Simulation summary

monoclinic CdZn2Se3 (Cc) by DFT (r2SCAN) => unit-cell parameter a 7.117 Å, b-axis lattice constant 12.37 Å, c 7.096 Å
monoclinic Cd2HgS3 (Cm), V_Cd^× (site 2 of 4), simulation box of 36 atoms by DFT (PBEsol) (remark: doubtful) => total spin magnetic moment of the cell 0.482 μB, highest spin magnetic moment among all atomic sites 0.051 μB
tetragonal UCu2Si2 (I4/mmm), Sr_U, substituted fraction x = 1/5 by DFT (r2SCAN) => near-Fermi-level density of states (DOS, window half-width ≈ 0.4 eV) 0.531 states/eV per atom, spin polarization around the Fermi energy 57.71 %, total spin magnetic moment of the cell 9.895 μB, highest spin magnetic moment among all atomic sites 2.341 μB
TlAt (Fm-3m), (001) surface, 7.0 Å film by DFT (PBEsol) (remark: doubtful: the k-points may have missed a band edge, or a crossing of bands) => computed min. direct gap 2.029 eV
orthorhombic In2GaP3 (Pmn21), O_i^×, 24-atom simulation cell, with respect to the elemental phases by DFT (LDA) (remark: doubtful: it includes the strain energy of another functional's geometry) => formation energy E_f -2.16 eV
Pt2S3Se, P_S (site 3 of 3) in a sheet, substituted fraction x = 1/18 by hybrid DFT (HSE06) (remark: doubtful) => work function 6.13 eV
cubic TaPtIn (F-43m) by DFT (PBEsol) => polycrystalline longitudinal elastic wave velocity vl 4.442 km s⁻¹, transverse elastic wave velocity in the polycrystal 2.272 km s⁻¹, θD from the mean sound velocity 280.2 K
AuCu14Zn (Amm2), neutral C interstitial, 48-atom cell, from the pure elements by r2SCAN+SOC (remark: doubtful: it includes the strain energy of another functional's geometry) => formation energy E_f 2.35 eV